Ni-Ag-In compound NiAgIn [P3m1, no. 156], (11-20) slab, 6.6 Å film by GGA-PBEsol → work function Φ 4.56 eV
α-zirconium, (11-20) slab, 4.8 Å film by r2SCAN+rVV10 → work function Φ 3.28 eV [observed: Zr (P63/mmc): work function 4 eV (polycrystal, preferred literature value)]
CrTi3ZrN5 (chromium titanium zirconium nitride) [I4mm, no. 107], (110) slab, 6.4 Å film by r2SCAN meta-GGA → work function Φ 2.73 eV
Fe2AlB2 [Cmmm], (100) surface, 5.8 Å film by GGA-PBEsol → work function Φ 4.82 eV